{"formula": "Ag1 Cs2 F6 Sc1 (110) surface", "sg": "Fm-3m", "case": "6.3-Å-thick slab", "xc": "DFT (r2SCAN)", "ionization energy [eV]": 6.6}
{"formula": "In1 Mg2 Rh3", "sg": "Cmmm", "xc": "DFT (PBEsol)", "bulk modulus [GPa]": 145}